Computed values

C16H10ClN3O2Zn (space group P2_1/m, no. 11) by r²SCAN+rVV10 → G 10.3 GPa, modulus of elasticity 27.1 GPa, Poisson's ratio σ 0.32, theoretical density 1.91 g/cm³, K 18.7 GPa, Ranganathan–Ostoja-Starzewski anisotropy index 14
Hf2Co12Si7 (space group P-6, no. 174) by DFT-r2SCAN → electronic density of states N(EF) with SO coupling 0.55 per eV per atom, atomisation energy per atom including spin-orbit effects 5.24 eV/atom
Ca5RhAu4 (space group P4/mmm) by DFT-r2SCAN → bulk modulus B0 59 GPa
CsTl2NbS4 (space group I-42m, no. 121) by r²SCAN+rVV10 → principal EFG component Vzz at the Cs site -9.39 ×10²¹ V/m², (Vxx − Vyy)/Vzz at the Cs site 0.00, unsigned quadrupole coupling constant (QCC) of Cs 0.778 MHz, highest zero-field quadrupole resonance frequency of the Cs nuclei 0.167 MHz, principal EFG component Vzz at the Tl site -15.8 ×10²¹ V/m², (Vxx − Vyy)/Vzz at the Tl site 0.07